AuBiRb2 (Cmcm), Mn_Au, 1 in 8 by HSE06 => length of lattice vector a 11.26 Å, b 8.228 Å, c-axis length 6.983 Å, mean dopant-site bond length (CN = 2) 2.741 Å, change in average atomic volume -0.057 %
BaCu2O2 (I41/amd), Cd_Cu, 1 in 12 by r2SCAN => length of lattice vector a 5.771 Å, c-axis length 10.11 Å, mean dopant-site bond length (CN = 2) 2.263 Å, change in average atomic volume 2.168 %
HfNiZn11 (P-1) by r2SCAN => length of lattice vector a 4.964 Å, b 6.536 Å, c-axis length 6.586 Å
AlInMg6 (P4/mmm), Ag_Mg (next to 2 Al, 2 In and 8 Mg), 16.7% Ag by r2SCAN => length of lattice vector a 4.329 Å, c-axis length 8.703 Å, mean dopant-site bond length (CN = 12) 3.033 Å, change in average atomic volume -5.125 %
Ga2STe, Cd_Ga (next to 1 Ga and 3 Te) in a sheet, 1 in 18 by r2SCAN => length of lattice vector a 3.825 Å, vertical height h between the lowest and highest atoms 5.117 Å, mean dopant-site bond length (CN = 4) 2.738 Å, areal strain based on area per atom -1.503 %
Nb2Se5Te3W2 (P1), P_Te (site 3 of 3), 1 in 6 by r2SCAN+D3(BJ) => length of lattice vector a 3.442 Å, b 5.985 Å, c-axis length 13.72 Å, mean dopant-site bond length (CN = 3) 2.409 Å, change in average atomic volume -1.290 %
Mg2Si2P3As (C2), Sb substituting for As, 1 in 8 by r2SCAN => length of lattice vector a 11.79 Å, b 5.762 Å, c-axis length 5.808 Å, mean dopant-site bond length (CN = 4) 2.636 Å, change in average atomic volume 0.793 %
Mo2NbSe2Te4 (P3m1), Sb_Te (site 3 of 4), 1 in 16 by r2SCAN+rVV10 => length of lattice vector a 3.506 Å, c-axis length 21.17 Å, mean dopant-site bond length (CN = 3) 2.766 Å, change in average atomic volume -0.528 %
YAu, (100) film, about 11 Å thick by PBEsol => length of lattice vector a 4.607 Å, b 10.84 Å, mean nearest-neighbor separation 2.935 Å, vertical height h between the lowest and highest atoms 9.133 Å
CaZrNi2Sb2 (R3m) by r2SCAN => length of lattice vector a 4.379 Å, c-axis length 22.06 Å, density 6.694 g/cm³, mean nearest-neighbor separation 2.602 Å, shortest interatomic distance d_min 2.461 Å
F6MnSn (P-1), Mg_Mn, 1 in 4 by HSE06 => length of lattice vector a 5.569 Å, b 5.568 Å, c-axis length 5.677 Å, mean dopant-site bond length (CN = 6) 2.018 Å, change in average atomic volume -2.447 %
As5In7Sb2 (Cm), Ge_As (site 1 of 5), 1 in 15 by r2SCAN => length of lattice vector a 7.630 Å, b 4.405 Å, c-axis length 25.43 Å, mean dopant-site bond length (CN = 4) 2.629 Å, change in average atomic volume -0.034 %